Computed values

W_Hf near the amorphous HfO2/WS2 monolayer heterointerface, 5.7 Å from interface 1 in a-HfO2, coordinated by 6 O by TASK (remark: one site in one model; the same calculation in HSE06 missed its lab check) → effective correlation energy U for defect charge q = +1 0.59 eV
HfO2 (Pca21), C on O's site next to Zr on Hf's site, charge +1, spin 1/2, on the O site with 4 Hf at a mean 2.18 Å, about C1 symmetry, nucleus: Hf with 6 O at 2.02 to 2.35 Å and 1 C at 2.52 Å, 2.52 Å from the atom with the most spin by PBEsol on HSE06 geometries (remark: the electron may be partly the host's own; the isotropic part lacks core polarization) → A_iso(¹⁷⁷Hf) 25.0 MHz, ¹⁷⁷Hf anisotropic hyperfine parameter b (A∥ = a + 2b) 6.69 MHz
adsorbed Si atom on Si-terminated PdSi(001) (MnP structure), unreconstructed, termination with the lowest surface energy by r2SCAN + transition-state theory with r2SCAN vibrations (remark: this method missed its lab check on pure metals' adatoms; its lowest form is Si vacancy plus 2 × Si adatom; a lower path may exist; a lower form of the defect may exist; may depend on the cell's size; this ideal face wouldn't be stable in equilibrium; an unusually large prefactor, for which the harmonic approximation is untested) → log10 of the defect diffusion coefficient in cm²/s at 300 °C perpendicular to [010] -10.3
reaction Ir(C2H4)2(Cp)* → Ir(C2H4)2* + (Cp)* on Ir(111) precovered with 1.9 (Cp) per nm², in-plane cell area 1.61 nm² by harmonic transition-state theory on rev-vdW-DF2 (remark: this method missed its lab check on clean surfaces' barriers; the layer has a lower arrangement that the search missed; the path may rise further; only an estimate, as no saddle converged; may be too fast, as any rise to the separated fragments isn't counted) → 200 °C forward rate constant, log10(k/s⁻¹) 2.2, 300 °C forward rate constant, log10(k/s⁻¹) 4.0, 400 °C forward rate constant, log10(k/s⁻¹) 5.2